Compound  Space group  Case  Theory  Remark  Result
ordered In0.25Al0.75P  P-43m, cubic  P-site I (I_P), ordered alloy, chemical potentials referenced to the elemental phases  r2SCAN with HSE06 band edges  not converged with the cell's size; not checked against measurements  formation energy (EF = Eg/2) 1.92 eV; ground-state defect charge for EF − EV = Eg/2 2 e
clean (111) surface of Cu2O  -  Cl atom (in CH3AlCl; bonded to Al, and to Cu of the surface) of reacted AlMe2Cl (split into CH3AlCl (on Cu and O) and CH3O (with O from the slab, with no bond to the surface)), θ = 0.81 nm⁻²  r2SCAN on r2SCAN+rVV10 geometries  another termination may be more stable; the surface is metastable, as it has a lower form; other products may be lower  atoms-in-molecules (AIM) charge on Cl in the ground state -0.70 e; Bader charge on Cl in the core-hole state, including the charge of the hole -0.03 e; extra electrons in the adsorbate's Bader volumes with the core hole relative to the ground state (overestimate of charge transfer) 0.26
amorphous gallium zinc oxide with an atomic Ga:Zn ratio of 1:1  -  O atom (bonded to 1 Ga and 2 Zn at 1.83 to 1.93 Å), quenched structure 7, no defects  LAK on r2SCAN geometries  such values missed their lab check; a learned potential made the glass  electric quadrupole coupling constant C_Q of the O-17 nucleus 5.60 MHz
α-cristobalite SiO2(101) surface with 4.9 single silanol groups per nm²  -  band of the Si-O stretch of OH bonded to Si (mixed with the bend of OH bonded to Si; motion of the slab's own bonds; the lower in wavenumber of 2 such; one mode per cell) at the reacting site before the step Ga-O-H* + HfCl4 → Ga-O-HfCl3* + HCl (earlier: GaMe3 binds at O-H and loses Me as CH4, then H2O replaces the grafted group's Me with OH, releasing CH4 (twice)), slab model with a cell area of 1.6 nm²  DFT-PBEsol  such values missed their lab check in r2SCAN+rVV10; another conformer than in r2SCAN+rVV10  harmonic frequency 884 1/cm